DFT results

When gallium at the aluminum position (Ga_Al) (site 1 of 2) in Ti8Al4CN3 in P-3m1 (doped with 25% gallium) is calculated with r²SCAN+rVV10, the average DOS within approximately ±0.4 eV of the Fermi level is 0.416 states/eV per atom.
We ran GGA-PBEsol on FeNiB2 in I-4m2 and found that its average DOS within approximately ±0.4 eV of the Fermi level is 0.549 states/eV per atom, its spin polarisation near the Fermi level is -40.42 % and its largest local magnetic moment (spin contribution) is 0.924 μB.